Cl_O defect in amorphous InGaZnO4, in place of O that had bonds to Zn (1.97 Å), Ga (2.01 Å) and In (2.11 and 2.54 Å), n-type limit (E_F at CBM), ½Cl2 and ½O2 reservoirs by DD-PBE0 (remark: a learned potential made the glass; not checked against measurements; one site in one model) => formation energy (charge +1) 1.96 eV
nitrogen substituting for oxygen in amorphous indium zinc oxide with In:Zn = 5:1, O position with first-shell Zn at 1.97, 2.01 Å and In at 2.16, 2.18 Å in the undefected host, E_F at the CB minimum, (1/2)N2 and (1/2)O2 as energy references by HISS (remark: a learned potential made the glass; not checked against measurements, and a related check on crystals missed; a single hole may be bound too weakly; one site in one model) => formation energy (charge 0) 5.10 eV
CH3CHCH2N(CH3)CH3 on Al-terminated θ-CuAl2(001) by RPBE//rev-vdW-DF2 (remark: the same calculation in rev-vdW-DF2 missed its lab check) => formation energy (against CH4(g), NH3(g) and H2(g)) 4.87 eV
H2O impurity (one molecule, intact or as two OH) in amorphous 1:3:6 In-Ga-Zn oxide, at a site beside a void where it rests at charge 0 as two hydroxyls, with O bonded to Ga at 1.86 Å, Ga at 1.90 Å, and O bonded to Zn at 1.97 Å, Zn at 2.04 Å, Zn at 2.07 Å, Fermi level at the conduction band minimum, against water vapour by HISS (remark: a learned potential made the glass; not checked against measurements, and a related check on crystals missed; without dispersion; one site in one model) => formation energy (charge 0) -1.53 eV
Mo(PF2)2(PF3) adsorbed on the Mo (110) facet by rev-vdW-DF2 (remark: this method missed its lab check; a ligand is bound by another atom than usual; some starts fell apart, so it may be short-lived) => formation energy (against Mo(s), HF(g), PH3(g) and H2(g)) -7.47 eV
CCHCHC(C)CHC adsorbed on the Rh (211) facet by RPBE//rev-vdW-DF2 (remark: the same calculation in rev-vdW-DF2 missed its lab check) => formation energy (against CH4(g) and H2(g)) 9.53 eV
C2 adsorbate on (021)-oriented C49 TiSi2 terminated by its Si plane (lattice constants a < c < b) by r²SCAN+rVV10//rev-vdW-DF2 (remark: the same calculation in rev-vdW-DF2 missed its lab check) => formation energy (against CH4(g) and H2(g)) 3.73 eV
H adatom on Ir(111) at an initial EtCp coverage of 1.2 nm⁻², 1.61 nm² surface supercell by optB88-vdW//rev-vdW-DF2 (remark: the same calculation in rev-vdW-DF2 missed its lab check on clean surfaces) => formation energy (against H2(g)) -0.28 eV
C* on Ru(0001) with 3.9 pre-adsorbed CN* per nm², 1.02 nm² surface supercell by r²SCAN+rVV10//rev-vdW-DF2 (remark: the same calculation in rev-vdW-DF2 missed its lab check on clean surfaces) => formation energy (against CH4(g) and H2(g)) 1.67 eV, change in adsorption energy from the clean surface (positive if weaker) 0.53 eV
Co(CH3N(CH3)CH2CHN(CH3)CH3)Cl adsorbed on Co(0001) by rev-vdW-DF2 (remark: this method missed its lab check) => formation energy (against Co(s), CH4(g), NH3(g), HCl(g) and H2(g)) 4.16 eV
interstitial O in amorphous In-Ga-Zn-O with an In:Ga:Zn atomic ratio of 1:1:2, at a site where it rests at charge 0 as a peroxide ion, with O bonded to Ga at 1.97 Å, Ga at 2.05 Å, and O bonded to Ga at 1.92 Å, Zn at 1.95 Å, Fermi level at the conduction band minimum, against ½O2 by r²SCAN (remark: a learned potential made the glass; not checked against measurements, and a related check on crystals missed; one site in one model) => formation energy (charge 0) 0.65 eV
NH adsorbed on Si-terminated ZrSi2(021) (axes c < a < b) by RPBE//rev-vdW-DF2 (remark: the same calculation in rev-vdW-DF2 missed its lab check) => formation energy (against NH3(g) and H2(g)) -0.49 eV
Ti(NH3)F adsorbed on N/Ti-terminated TiN(100) by RPBE//rev-vdW-DF2 (remark: the same calculation in rev-vdW-DF2 missed its lab check) => formation energy (against Ti(s), HF(g), NH3(g) and H2(g)) -0.87 eV
substitutional fluorine impurity (F_O) in amorphous In-Ga-Zn-O of composition In:Ga:Zn = 2:3:1, for E_F at the conduction band minimum and ½F2 and ½O2 reservoirs, at the oxygen site formerly bound to gallium at 1.85 and 2.02 Å and indium at 2.09 Å by HSE (remark: a learned potential made the glass; not checked against measurements; one site in one model) => formation energy (charge +1) -1.56 eV, formation energy (charge -1) 0.95 eV
(110)-oriented γ-TiAl with Al(CH3CH(CH2)CH3)3Br adsorbed on its Al-terminated surface by RPBE//rev-vdW-DF2 (remark: the same calculation in rev-vdW-DF2 missed its lab check) => formation energy (against Al(s), HBr(g), CH4(g) and H2(g)) 8.65 eV
NH* on Al/Ir-terminated IrAl(110) by r²SCAN+rVV10//rev-vdW-DF2 (remark: the same calculation in rev-vdW-DF2 missed its lab check) => formation energy (against NH3(g) and H2(g)) -0.13 eV
Pt(PF3)* on Si-terminated PtSi(011) (setting with b < a < c) by r²SCAN+rVV10//rev-vdW-DF2 (remark: the same calculation in rev-vdW-DF2 missed its lab check) => formation energy (against Pt(s), HF(g), PH3(g) and H2(g)) -3.21 eV
interstitial H near the interface of nitrided SiO2 on the polar faces of 4H-SiC, 4.9 Å into the 4H-SiC from interface 1, the Si face, (0001), of 4H-SiC against nitrided SiO2, bonded to 1 C + 1 Si at charge +1, bonded to 4 Si at charge -1, Fermi level at the VBM of 4H-SiC, against H2 molecules by r²SCAN (remark: one site in one model; its depth differs with its charge; not checked against measurements) => formation energy (charge -1) 3.79 eV
surface-bound CH2CHCHCH on (10-11)-oriented hexagonal MoSi2 with silicon termination by RPBE//rev-vdW-DF2 (remark: the same calculation in rev-vdW-DF2 missed its lab check) => formation energy (against CH4(g) and H2(g)) 4.95 eV
nitrogen substituting for oxygen in amorphous indium zinc oxide with In:Zn = 1:5, replacing O that was bonded to Zn at 1.95, 1.96, 1.96 and 2.01 Å, Fermi energy at the conduction band edge, with respect to ½N2 and ½O2 by HSE (remark: a learned potential made the glass; not checked against measurements, and a related check on crystals missed; one site in one model) => formation energy (charge +1) 5.25 eV, formation energy (charge -1) 4.03 eV
CH3C(CH2)N adsorbed on Si-terminated CoSi2(111) by optB88-vdW//rev-vdW-DF2 (remark: the same calculation in rev-vdW-DF2 missed its lab check) => formation energy (against CH4(g), NH3(g) and H2(g)) 2.10 eV
F interstitial in amorphous In-Ga-O (In:Ga = 2:1), site of a threefold-coordinated fluoride anion at charge -1, F bound to Ga at 2.07 Å and In at 2.24 and 2.29 Å, E_F at the bottom of the conduction band, with respect to ½F2 by HSE (remark: a learned potential made the glass; not checked against measurements; one site in one model) => formation energy (charge -1) -1.99 eV
F on O's site in amorphous Ga2O3, at an O site originally bonded to Ga at 1.85 Å, Ga at 1.85 Å, Ga at 1.96 Å, Fermi level at the conduction band minimum, against ½F2 and ½O2 by r²SCAN (remark: a learned potential made the glass; not checked against measurements; one site in one model) => formation energy (charge +1) -0.63 eV
interstitial H near the Si(001)/Si3N4 interface, 0.3 Å into the Si from interface 2, bonded to 1 N at charge +1, bonded to 1 N at charge -1, Fermi level at the VBM of Si, against H2 molecules by HISS (remark: one site in one model; not checked against measurements) => formation energy (charge +1) -0.59 eV